Simulation summary

Compound & System & Method & Remark & ¹¹⁵In quadrupolar coupling constant C_Q [MHz] & Asymmetry parameter of the nuclear quadrupole interaction \\
\hline
amorphous InGaZnO4 of low density (5.24 g/cm³) & In atom (neighbours O at 2.06, 2.13, 2.28, 2.32 and 2.48 Å; H at 1.80 Å; nearest metal Ga at 3.01 Å; 1.8 Å from the defect) at interstitial H (charge -1; as H on metal; nearest metals In at 1.8 Å, Zn at 2.7 Å, Zn at 2.7 Å, Ga at 2.9 Å and Ga at 3.3 Å) & r2SCAN & such values missed their lab check, which had only other elements; a learned potential made the glass; usually not the lowest form at this charge & -238 & 0.75 \\